The V_Cu–Ar complex in tetragonal Al₂Cu [I4/mcm] (Ar coordination: 11 Al + 3 Cu, one Al relocated (Al site → Cu site)) was studied in PBEsol on rescaled r2SCAN geometries (remark: not checked against measurements; the small cell strains the interstitial, raising its energy), where its binding energy of interstitial Ar to the vacancy (positive if they attract, without zero-point energy) equals 1.77 eV and its binding energy of interstitial Ar to the vacancy (positive if they attract, with zero-point energy from r2SCAN) equals 1.77 eV.